Computed values

Cd6Se3STe2 [C2]; HSE06; calculated energy gap: 1.34 eV
CsCdYF6 [P312]; BEEF-vdW; electron effective mass: 0.67 m_0
MoNaCl6 [R-3, No. 148]; sX-LDA; max. atomic spin moment m_s: 1.018 μ_B
Al2InFe [I4/mmm, No. 139]; HSE06 (remark: doubtful); heat of formation: 0.12 eV atom⁻¹
Be3Cd3S2Se4 [P3m1, No. 156]; PBEsol; elastic modulus C13: 42.67 GPa; elastic modulus C33: 151.8 GPa; elastic modulus C44: 20.75 GPa; VRH Poisson's ratio: 0.327; longitudinal wave speed c_L in a polycrystal: 4.418 km/s; speed of sound (shear waves, polycrystal): 2.241 km/s
LiO2Cl [C2/c]; PBEsol; calculated min. direct gap: 2.325 eV
CuNbO3 [C2/m], +2.4% biaxial strain in the (001) plane, other dimensions held; PBEsol (remark: doubtful); ⟨ε_∞⟩: 6.356; orientationally averaged refractive index in the long-wavelength limit: 2.521
wolframite indium tantalate [P2/c, No. 13], -0.5% biaxial strain in the (001) plane; HSE06; lowest optical-branch frequency at the BZ center (negative for an imaginary mode): 110.2 cm⁻¹
AlInSc2N4 [Pm, No. 6]; PET-OMAD-S (machine-learned potential) (remark: without LO-TO splitting); highest phonon wavenumber at q = 0 (without LO–TO splitting): 661 cm⁻¹
SrMg2SbBi [P3m1]; PBEsol0; calculated energy gap: 1.97 eV
MgPbCdZnTe4 [P2/m], on the lattice of MgPbCdSnTe4; B3PW91; calculated min. direct gap: 1.473 eV
FeS [P4/nmm], -1% uniaxial strain along [100]; rVV10; lowest optical-branch frequency at the BZ center (negative for an imaginary mode): 243.0 cm⁻¹